First-principles data

Acetylacetone (enol) adsorbed on bare Cu(111) (0.88 nm² cell) was studied in r2SCAN+rVV10, where its d<sub>min</sub>(O_molecule–Cu_surface) equals 2.33 Å and its Bader charge of the adsorbate equals -0.06 e.